{"compound": "DyOCl (dysprosium oxychloride)", "space_group": "R3̄m, #166", "method": "r2SCAN+rVV10", "remark": "4f moments left out", "isolated-layer net areal moment density m/A [μB per nm²]": 0}